Simulation summary

LiFeSe₂ (I-42d, no. 122) was studied in DFT (r2SCAN), where its largest atomic moment equals 3.50 μB, its magnetisation equals 0.00 T and its lead of parallel spins over the best other order equals -443.3 meV per magnetic atom.